Calculated properties

Task: estimate the SevenNet-0+D3(BJ) (machine-learned potential) result for HfZrO4 (P-4m2) (-1.6% biaxial strain in the (001) plane).
Answer: energy relative to the unstrained cell 9.446 meV/atom and mean in-plane stress, positive in tension -8.453 GPa

Q: What does GGA-PBE give for BaCd3Se4 (Pm-3m)?
A: The lattice constant a is 6.065 Å, the density is 5.882 g/cm³ and the mean distance to the nearest neighbour is 3.033 Å.